Calculated properties

RPBE + defect scattering theory predicts that CuAl intermetallic in C2/m (lattice parameter β = 125 deg) (remark: not checked against measurements) has a residual resistivity per at.% of excess Cu (dilute limit, with Cu on Al's site as the compensating defect, at the 2d Al site) of 2.62 μΩ cm.
RPBE + defect scattering theory predicts that Cu2Al3 intermetallic in P-3m1 (remark: not checked against measurements; defects are too plentiful for the dilute model) has a residual resistivity per at.% of excess Cu (dilute limit, with Cu on Al's site as the compensating defect, at the 1a Al site) of 3.66 μΩ cm and a residual resistivity per at.% of excess Al (dilute limit, with Cu vacancy as the compensating defect) of 6.07 μΩ cm.